{"formula": "BaCaGaF₇", "sg": "P2/c, monoclinic", "xc": "r2SCAN meta-GGA", "energy of formation [eV per atom]": -3.7}
{"formula": "AgIrTeO₆", "sg": "P3̄1c, trigonal", "xc": "r2SCAN meta-GGA", "energy of formation [eV per atom]": -0.8}
{"formula": "Ba2B2O5", "sg": "P21/c", "xc": "r2SCAN meta-GGA", "energy of formation [eV per atom]": -3.0}
{"formula": "Ge₂V₂O₇", "sg": "C2/c, monoclinic", "xc": "r²SCAN+U", "energy of formation [eV per atom]": -2.1}
{"formula": "barite-type CaSO₄", "sg": "Pnma, orthorhombic", "xc": "r2SCAN meta-GGA", "energy of formation [eV per atom]": -2.3, "measured": "CaSO4 (Cmcm): formation enthalpy -1425.2 kJ/mol (single crystal, 298 K)"}
{"formula": "Rb₅AgBi₂", "sg": "P6₃/mmc, hexagonal", "xc": "r²SCAN+rVV10", "energy of formation [eV per atom]": -0.4}
{"formula": "Y₅Ge₄", "sg": "Cmce, orthorhombic", "xc": "r2SCAN meta-GGA", "energy of formation [eV per atom]": -1.0}
{"formula": "cubic PbTiO3", "sg": "Pm-3m", "xc": "r2SCAN meta-GGA", "energy of formation [eV per atom]": -2.5, "measured": "PbTiO3 (tetragonal, P4mm): formation enthalpy -1145.2 kJ/mol (298 K)"}
{"formula": "matlockite-type BaClF", "xc": "r2SCAN meta-GGA", "energy of formation [eV per atom]": -3.6}
{"formula": "CdZnTe2", "sg": "R3m", "xc": "r²SCAN+rVV10", "energy of formation [eV per atom]": -0.5}
{"formula": "Sr₂LaFe₃O₉", "sg": "P3̄m1, trigonal", "xc": "r²SCAN+U", "energy of formation [eV per atom]": -2.4}
{"formula": "ordered Hg₀.₈Zn₀.₂Te", "sg": "R3m, rhombohedral", "xc": "r²SCAN+rVV10", "energy of formation [eV per atom]": -0.2}
{"formula": "LiO₃", "sg": "Imm2, orthorhombic", "xc": "r2SCAN meta-GGA", "energy of formation [eV per atom]": -0.7}
{"formula": "SrTa2O6", "sg": "P4/mmm", "xc": "r2SCAN meta-GGA", "energy of formation [eV per atom]": -3.3}
{"formula": "Na₃VF₆", "sg": "P2₁/c, monoclinic", "xc": "r²SCAN+U", "energy of formation [eV per atom]": -3.1}
{"formula": "CeRuSiH", "sg": "P4/nmm, tetragonal", "xc": "r2SCAN meta-GGA", "energy of formation [eV per atom]": -0.8}
{"formula": "KFeCl3", "sg": "Pnma", "xc": "r²SCAN+U", "energy of formation [eV per atom]": -1.7}
{"formula": "BaAg₄Te₃", "sg": "P4/mmm, tetragonal", "xc": "r²SCAN+rVV10", "energy of formation [eV per atom]": -0.6}
{"formula": "rock-salt CaSe", "sg": "Fm-3m", "xc": "r²SCAN+rVV10", "energy of formation [eV per atom]": -2.3, "measured": "formation enthalpy -368.2 kJ/mol (B1, 298.15 K)"}
{"formula": "Ni(VO)2(PO4)2·4H2O", "sg": "I4/m", "xc": "r²SCAN+U", "energy of formation [eV per atom]": -1.8}
{"formula": "Ba₂LaTaO₆", "sg": "P2₁/c, monoclinic", "xc": "r2SCAN meta-GGA", "energy of formation [eV per atom]": -3.4}
{"formula": "ScAlCO", "sg": "R3̄m, rhombohedral", "xc": "r2SCAN meta-GGA", "energy of formation [eV per atom]": -1.9}
{"formula": "KAg2FeV2O8", "sg": "P-3", "xc": "r²SCAN+U", "energy of formation [eV per atom]": -1.8}
{"formula": "ScRu4B4", "sg": "I41/acd", "xc": "r2SCAN meta-GGA", "energy of formation [eV per atom]": -0.5}